Calculated properties

- HfZr2C2 in C2/m: DFT-HSE06 volume 15 Å³/atom
- lithium tin gallium fluoride LiSnGaF6 in P312: DFT-PBEsol volume 13 Å³/atom